When CdHgZn2S4 (I-42m) (+1% uniaxial strain along [001]) is calculated with HSE06 hybrid DFT, the theoretical bandgap energy is 2.01 eV.
When CdO6Pb2Se (Fm-3m) is calculated with SCAN (remark: doubtful), the directionally averaged hole effective mass (harmonic mean) is 1.721 m_0.
When As2Ba3Be3H3P (R3) (ε_biax = +1.6% in the (10-10) plane) is calculated with r2SCAN meta-GGA, the average volume per atom is 18.6 Å^3/atom.
We ran HSE06 hybrid DFT on AgCuMgS4Si (I-4) and found that its theoretical minimum direct energy gap is 2.770 eV.
When Cd3Be2S5 (Imm2) is calculated with DFT (PBEsol), the E_form is -0.75 eV per atom.
We ran DFT (PBEsol) on LaOSnSr2 (P4/mmm) and found that its electronic density of states near the Fermi level (within about 0.2 eV) is 0.477 states/eV per atom, its Hill shear modulus is 38.66 GPa, its Hill Young's modulus EH is 94.95 GPa, its second-order elastic constant C11 is 105.8 GPa, its second-order elastic constant C12 is 27.93 GPa and its second-order elastic constant C13 is 34.40 GPa.
When BaCu2SiSe4 (I222) (-0.8% uniaxial strain along [100]) is calculated with HSE06 hybrid DFT, the unit cell dimension a is 6.413 Å, the unit-cell parameter b is 7.622 Å, the lattice parameter c is 8.329 Å, the crystal density is 4.963 g/cc, the average nearest-neighbor distance is 2.429 Å and the minimum first-shell distance around Ba is 3.392 Å. As measured, unstrained BaCu2SiSe4 (trigonal) has a density of 5.281 g/cm³ (single crystal, calculated from X-ray cell).
We ran r2SCAN meta-GGA on titanite-type CaGe2O5 (C2/c) (ε_biax = +2.4% in the (100) plane) and found that its theoretical bandgap energy is 2.87 eV.
When MgNi2Ru6Sc3 (R3m) is calculated with PET-OMat-S (machine-learned potential), the second-order elastic constant C44 is 60.11 GPa, the Poisson's ratio (Voigt–Reuss–Hill average) is 0.364, the longitudinal wave speed cL in a polycrystal is 5.522 km/s, the S-wave velocity of the polycrystalline material is 2.551 km/s and the elastic Debye temperature θD is 342.4 K.
We ran HSE06 hybrid DFT on HfZrRh4 (F-43m) and found that its electronic density of states near the Fermi level (within about 0.2 eV) is 0.837 states/eV per atom.
We ran mBEEF on La4SnAsTe2 (P2/m) and found that its electronic density of states near the Fermi level (within about 0.2 eV) is 0.358 states/eV per atom.
We ran r2SCAN meta-GGA on Al2F5Pd (P4/mmm) and found that its crystal density is 3.007 g/cc, its average nearest-neighbor distance is 2.211 Å, its unit cell dimension a is 5.787 Å, its lattice parameter c is 4.210 Å and its ⟨dNN⟩ (Al site, 10-fold coordination) is 2.928 Å.